Calculated properties

r2SCAN predicts that Li₈NbO₆ (space group P-1) has a C44 of 90.2 GPa, a C55 of 65.5 GPa, a C66 of 65.2 GPa, a C14 of -5.5 GPa, a C15 of 14.4 GPa and a C16 of 0.0 GPa.

r2SCAN gives HfTaPd₆ (space group P6₃/mmc) a DOS at the Fermi level of 0.30 per eV per atom.